compound; case; method; remark; result
model of the native oxide film on cobalt, wurtzite CoO(0001) with bridging OH at a surface density of 5.7 nm⁻²; reaction O-H* + RuCpEt(CO)2 → O-RuEt(CO)2* + CpH (RuCpEt(CO)2 = dicarbonyl(cyclopentadienyl)(ethyl)ruthenium), 1.40 nm² supercell; rev-vdW-DF2//r2SCAN+rVV10; "r2SCAN+rVV10 missed its lab check on barriers; this method nearly closes the oxide's gap"; "activation barrier (from the adsorbed state) 0.99 eV; transition-state energy (relative to the separated reactants) 0.46 eV"
adsorbate-free (010) face of NiSi (Miller indices referred to the Pnma cell with b shortest); "reaction Hf(NEtMe)4 → C12H31HfN4* + H* (by C-H scission; Hf(NEtMe)4 = tetrakis(ethylmethylamido)hafnium), 2.26 nm² supercell"; optB88-vdW//r2SCAN+rVV10; "r2SCAN+rVV10 missed its lab check on barriers; the slab has a lower form"; "activation barrier (from the adsorbed state) 1.10 eV; transition-state energy (relative to the separated reactants) -1.42 eV"
clean c-TaN(100), distorted; "reaction Hf(OiPr)4 → C12H27HfO4* + H* (by C-H scission, with the H going to the surface's N; Hf(OiPr)4 = tetraisopropoxohafnium), 1.54 nm² supercell"; optB88-vdW//r2SCAN+rVV10; "r2SCAN+rVV10 missed its lab check on barriers; a structure isn't fully relaxed; its electronic state is in doubt; the ideal slab's distortion is peculiar to this cell"; "activation barrier (from the adsorbed state) 1.43 eV; transition-state energy (relative to the separated reactants) -3.07 eV"
bare a-HfO2; reaction RuCp2 → Ru(C5H5)* + C5H5* (RuCp2 = bis(cyclopentadienyl)ruthenium), 1.19 nm² supercell; HSE06-D3(BJ)//r2SCAN+rVV10; "r2SCAN+rVV10 missed its lab check on barriers; an approximate top, which may be no true saddle; one patch of a glass that a learned potential made"; "activation barrier (from the adsorbed state) 1.74 eV; transition-state energy (relative to the separated reactants) 0.45 eV"
non-crystalline TiO2 (OH coverage 4.1 nm⁻²) carrying the O-Ru(dmpd)* fragment of O-H* + Ru(dmpd)2 → O-Ru(dmpd)* + Hdmpd; reaction Ru(dmpd)* + H2 → RuH(dmpd)* + H* (with that H on an atom that held the fragment), 1.46 nm² supercell; r2SCAN+rVV10; "not checked against measurements; one patch of a glass that a learned potential made; the precursor's own reaction is doubtful"; "activation barrier (from the adsorbed state) 0.57 eV; transition-state energy (relative to the separated reactants) 0.10 eV; reaction energy (from the separated reactants to the adsorbed products) -0.66 eV"
Cu2O(100) with 5.6 bridging OH per nm² (a model of copper's native oxide), carrying the product of O-H* + MoO2(acac)2 → O-MoO2(acac)* + Hacac; reaction MoO2(acac)* + H2 → MoHO(OH)(acac)*, 1.43 nm² cell; optB88-vdW//r2SCAN+rVV10; "not checked against measurements; the precursor's own reaction is doubtful"; "activation barrier (from the adsorbed state) 1.36 eV; transition-state energy (relative to the separated reactants) 1.24 eV; reaction energy (from the separated reactants to the adsorbed products) 0.31 eV"
disordered RuO2 on Ru(0001) with an OH density of 3.8 nm⁻² (ruthenium native-oxide model); "reaction C4H9S* + H2 → BuSH + H* at a full inhibitor layer of butanethiol (bound by BuSH + OH* → C4H9S* + H2O; 3.8 per nm²), 1.57 nm² supercell"; RPBE//r2SCAN+rVV10; "r2SCAN+rVV10 missed its lab check on layers' densities and losses; a structure isn't fully relaxed; its electronic state is in doubt; one patch of a glass that a learned potential made"; "activation barrier (from the adsorbed state) 1.04 eV; transition-state energy (relative to the separated reactants) 1.20 eV"
hydroxylated m-ZrO2(-111) slab carrying 4.5 bridging OH per nm²; "reaction [C4H10O3P]H* + Hf(NMe2)4 → [C4H10O3P]Hf(NMe2)3* + HNMe2 (Hf(NMe2)4 = tetrakis(dimethylamido)hafnium) at a full inhibitor layer of butylphosphonic acid (bound by BuPO3H2 + OH* → PC4H10O3* + H2O; 4.5 per nm²), less one molecule per cell,, 1.33 nm² supercell"; optB88-vdW//r2SCAN+rVV10; "not checked against measurements; the reference layer relaxed to a lower form; the top may be a constrained point on the way into the layer"; activation barrier (from the adsorbed state) 0.16 eV
TiN(111) fully covered by NH groups sitting where the next N atoms would be; reaction Ru(dmbd)(CO)3 → Ru(dmbd)(CO)2* + CO (Ru(dmbd)(CO)3 = tricarbonyl(2,3-dimethylbutadiene)ruthenium), 0.93 nm² supercell; r2SCAN+rVV10; "this method missed its lab check on barriers; the saddle may be that of another motion"; "activation barrier (from the adsorbed state) 1.66 eV; transition-state energy (relative to the separated reactants) 0.98 eV"
bare C54-TiSi2(001); "reaction C6H9* + H2O → hexyne + OH* at a full inhibitor layer of 3-hexyne (bound by hexyne → C6H9* + H*; 2.6 per nm²), 1.57 nm² cell"; r2SCAN+rVV10; "this method missed its lab check on layers' densities and losses; the slab has a lower form"; "activation barrier (from the adsorbed state) 0.31 eV; transition-state energy (relative to the separated reactants) -0.05 eV; largest barrier from a minimum on the path itself 0.91 eV; reaction energy (from the separated reactants to the adsorbed products) -0.63 eV; reaction energy (from the separated reactants to the separated products) 1.00 eV; reaction energy (from the separated reactants to the separated products, with the surface annealed) 0.71 eV"
2×1-reconstructed Si(100) with both atoms of each dimer terminated by one H apiece; reaction Si-H* + MoO2(acac)2 → Si-(MoO2(acac)2·H)* (MoO2(acac)2 = bis(acetylacetonato)dioxomolybdenum), 2.36 nm² supercell; rev-vdW-DF2//r2SCAN+rVV10; "r2SCAN+rVV10 missed its lab check on barriers; a spin crossing wasn't calculated; the path was followed in a higher electronic state"; "activation barrier (from the adsorbed state) 0.93 eV; transition-state energy (relative to the separated reactants) 0.17 eV"
methylated amorphous SiO2 with 2.8 Si-CH3/nm² and 1.4 OH/nm² (model of SiOCH); reaction O-H* + Cu(dmap)2 → O-Cu(dmap)* + Hdmap (Cu(dmap)2 = bis(1-dimethylamino-2-propoxo)copper), 1.45 nm² supercell; rev-vdW-DF2//r2SCAN+rVV10; "r2SCAN+rVV10 missed its lab check on barriers; one patch of a glass that a learned potential made; the slab may have a lower form"; "activation barrier (from the adsorbed state) 0.45 eV; transition-state energy (relative to the separated reactants) -0.85 eV"
W (110), bare; "reaction C4H11Si* → C4H9* + H2Si* at a full inhibitor layer of butylsilane (bound by SiH3(nBu) → SiC4H11* + ½ H2; 4.7 per nm²), 1.48 nm² supercell"; optB88-vdW//r2SCAN+rVV10; "r2SCAN+rVV10 missed its lab check on layers' densities and losses; a higher saddle may lie on the way"; activation barrier 2.07 eV
Ru (0001), bare; "reaction C2H5S* + H2O → C2H6S + OH* at a full inhibitor layer of diethyl sulfide (bound by Et2S → C2H5S* + C2H5*; 2.5 per nm²), 1.57 nm² supercell"; RPBE//r2SCAN+rVV10; "r2SCAN+rVV10 missed its lab check on layers' densities and losses; the reference surface relaxed to a lower form"; "activation barrier (from the adsorbed state) 0.97 eV; transition-state energy (relative to the separated reactants) 1.36 eV; reaction energy (from the separated reactants to the adsorbed products) 1.33 eV; reaction energy (from the separated reactants to the separated products) 1.38 eV; desorption energy of the gaseous product 0.05 eV"
bare Co(0001); reaction CoCp(CO)2 → Co(C5H5)(CO)* + CO* (CoCp(CO)2 = dicarbonyl(cyclopentadienyl)cobalt), 0.84 nm² cell; rev-vdW-DF2//r2SCAN+rVV10; r2SCAN+rVV10 missed its lab check on barriers; "activation barrier (from the adsorbed state) 0.15 eV; transition-state energy (relative to the separated reactants) -2.39 eV"
pristine Ge(100) with tilted dimers in a p(2×2) arrangement; reaction Si3H8 → SiH2(SiH3)* + SiH3*, 1.28 nm² supercell; HSE06-D3(BJ)//r2SCAN+rVV10; "r2SCAN+rVV10 missed its lab check on barriers; a lower path may exist"; "activation barrier (from the adsorbed state) 1.10 eV; transition-state energy (relative to the separated reactants) 0.00 eV"